First-principles data

r2SCAN+SOC run on ZnAu2PtBa6 [R3, rhombohedral], neutral Ba vacancy (site 1 of 2), 30-atom simulation cell, with respect to the elemental phases (remark: doubtful: it includes the strain energy of another functional's geometry) finished: formation energy = 1.5 eV
r²SCAN run on W2MoN3 [P1], neutral W vacancy (site 3 of 3), 36-atom cell, from the pure elements finished: formation energy = -2.2 eV
PET-OMat-S (machine-learned potential) run on Al3N2As [P63mc], neutral H interstitial, 48-atom cell, from the pure elements finished: formation energy = 0.6 eV
r2SCAN+rVV10 run on Na3Sr2CaSb2Bi [Amm2, orthorhombic], neutral Sr-on-Ca antisite defect, 36-atom simulation cell, with respect to the elemental phases (remark: doubtful: it includes the strain energy of another functional's geometry) finished: formation energy = -0.2 eV
MACE-MPA-0 (machine-learned potential) run on SnGe [Cm, monoclinic], neutral Ge vacancy (next to 1 Ge and 3 Sn), 36-atom cell, Sn-rich growth conditions finished: formation energy = 0.9 eV
PBEsol run on GaBAsSb [Pmm2, orthorhombic], neutral As vacancy, 32-atom simulation cell, with respect to the elemental phases (remark: doubtful: a label or description may not fit the structure that was computed) finished: formation energy = 0.4 eV
r2SCAN+rVV10 run on Sn5Cu6Au [P-6m2, hexagonal], neutral Cu vacancy (site 2 of 3), 36-atom simulation cell, with respect to the elemental phases finished: formation energy = 0.5 eV
HSE06 run on CoPTe [Pmn21, orthorhombic], neutral P vacancy, 24-atom simulation cell, with respect to the elemental phases (remark: doubtful: it includes the strain energy of another functional's geometry) finished: formation energy = 2.7 eV
PET-OMat-S+D3(BJ) (machine-learned potential) run on Zn2HgCd3Se6 [Cm, monoclinic], neutral Se vacancy (next to 1 Cd, 1 Hg and 2 Zn), 36-atom simulation cell, with respect to the elemental phases finished: formation energy = 1.7 eV
BEEF-vdW run on A-site-ordered perovskite Cu3V4YO12, neutral O vacancy, 40-atom simulation cell, with respect to the elemental phases (remark: doubtful: it includes the strain energy of another functional's geometry) finished: formation energy = 3.8 eV
HSE06 run on GaBP2 [P3m1], neutral P-on-Ga antisite (site 1 of 2), 32-atom cell, from the pure elements (remark: doubtful: it includes the strain energy of another functional's geometry) finished: formation energy = 2.4 eV
AM05 run on ZnAg11Ca [P-1, triclinic], neutral Zn-on-Ag antisite defect (next to 12 Ag, 1 Ca and 1 Zn), 26-atom simulation cell, with respect to the elemental phases (remark: doubtful: it includes the strain energy of another functional's geometry) finished: formation energy = 0.1 eV
PET-OMat-S (machine-learned potential) run on Al4PtSi [P4/mmm, tetragonal], neutral Pt vacancy, 24-atom simulation cell, with respect to the elemental phases finished: formation energy = 4.4 eV
PET-OMAD-S (machine-learned potential) run on W2SnS4Se2, neutral Sn-on-Se antisite (8-fold site) in a sheet, 27-atom cell, from the pure elements finished: formation energy = 1.7 eV
SG4 run on LaCaSe2 [I41/amd, tetragonal], neutral Se vacancy, 32-atom simulation cell, with respect to the elemental phases (remark: doubtful: it includes the strain energy of another functional's geometry) finished: formation energy = 4.6 eV
PBEsol run on Al4NiCoRu2 [P4/mmm, tetragonal], neutral Co vacancy, 32-atom simulation cell, with respect to the elemental phases finished: formation energy = 2.1 eV
r2SCAN+rVV10 run on TiFe4Si3 [P4/mmm, tetragonal], neutral Si-on-Ti antisite defect, 32-atom simulation cell, with respect to the elemental phases finished: formation energy = 1.2 eV
r²SCAN run on Zr5HfN3 [Cmmm, orthorhombic], neutral Zr vacancy (site 2 of 4), 36-atom simulation cell, with respect to the elemental phases finished: formation energy = 4.1 eV
PET-OMat-S (machine-learned potential) run on Ca2ScRh7P3 [I-4m2], neutral P vacancy (4-fold site), 26-atom cell, from the pure elements finished: formation energy = 3.1 eV
r²SCAN run on Bi2Se3 [P-1, triclinic], neutral Se vacancy (4-fold site), 30-atom cell, Bi-rich growth conditions finished: formation energy = 1.1 eV
LDA run on Al5GaSc2N8 [Cm, monoclinic], neutral Al vacancy (site 4 of 4), 64-atom simulation cell, with respect to the elemental phases (remark: doubtful: it includes the strain energy of another functional's geometry) finished: formation energy = 9.7 eV
AM05 run on AuAsTe [Pnma, orthorhombic], neutral As self-interstitial, 24-atom simulation cell, with respect to the elemental phases (remark: doubtful: it includes the strain energy of another functional's geometry) finished: formation energy = 0.9 eV
r²SCAN run on Fe14AlSi [P4/mmm], neutral Fe vacancy (site 5 of 5), 32-atom cell, from the pure elements finished: formation energy = 1.9 eV
PET-OMat-S (machine-learned potential) run on Mo10Si5P [C2], neutral Si vacancy (next to 8 Mo and 2 P), 32-atom cell, from the pure elements finished: formation energy = 1.6 eV
rev-vdW-DF2 run on In2PdIrBa [P4/nmm, tetragonal], neutral Ir self-interstitial, 30-atom simulation cell, with respect to the elemental phases (remark: doubtful: it includes the strain energy of another functional's geometry) finished: formation energy = 1.5 eV
r2SCAN+D3(BJ) run on Sn3ZrS7Se [P3m1, trigonal], neutral Li interstitial, 36-atom simulation cell, with respect to the elemental phases finished: formation energy = -1.6 eV
PBEsol run on Al2PSb [R3m, rhombohedral], neutral Al-on-Sb antisite defect (site 1 of 2), 72-atom simulation cell, with respect to the elemental phases (remark: doubtful) finished: formation energy = 1.8 eV
rVV10 run on Zr2Pd3Te10 [P-1], neutral Pd vacancy (site 1 of 2), 30-atom cell, from the pure elements finished: formation energy = 1.5 eV
PBEsol run on V2HfCaO8 [I-4m2, tetragonal], neutral O vacancy (site 1 of 2), 36-atom simulation cell, with respect to the elemental phases (remark: doubtful: the cell isn't fully relaxed) finished: formation energy = 5.7 eV
r2SCAN+SOC run on MgLa9Sn2 [P4/mmm], neutral Sn vacancy, 24-atom cell, from the pure elements (remark: doubtful: it includes the strain energy of another functional's geometry) finished: formation energy = 4.0 eV
PBEsol run on RuMg2H6 [Fm-3m, cubic], neutral Mg-on-Ru antisite defect, 72-atom simulation cell, with respect to the elemental phases finished: formation energy = 4.0 eV
r2SCAN+SOC run on TaNb4VN6 [R3], neutral Nb vacancy (site 2 of 2), 48-atom cell, from the pure elements finished: formation energy = 2.5 eV